Simulation summary

Crystal, Space group, Case, Functional, Remark, Surface formation energy [J m-2]
ordered ZnSe₀.₇₅S₀.₂₅(331), P4̄3m, -, r2SCAN meta-GGA, -, 0.6
yttrium palladium silicide YPd₂Si₂, I4/mmm, (116)-oriented surface, r2SCAN+rVV10, -, 1.8
Ca16Ge15O46(CO2), P-1, (01-2) surface, r2SCAN meta-GGA, -, 1.0
β-Mn-type Mo₃Al₂C(110), -, -, r2SCAN meta-GGA, -, 2.2
AlSb₁₅Br₄₈(201̄), Cm, -, r2SCAN+rVV10, -, 0.1
barium lanthanum aluminum oxide BaLaAlO₄, P2₁2₁2₁, (110)-oriented surface, r2SCAN meta-GGA, -, 1.2
La₂Cu₂Sn intermetallic, Cmmm, (061)-oriented surface, r2SCAN meta-GGA, -, 0.9
double perovskite Sr₂CdWO₆(101̄), P2₁/c, -, r2SCAN meta-GGA, perhaps lowered by a distortion, 1.0
SbS2, C2/m, (11-2) surface, r2SCAN+rVV10, -, 0.4
Mg3MnTe4, P-4m2, (114) surface, r2SCAN+rVV10, -, 0.5
Y6Cu2Ag, P-62m, (21-30) surface, r2SCAN+rVV10, -, 1.3
Sr3La(CN2)2F5, P1, (001) surface, r2SCAN+rVV10, -, 0.7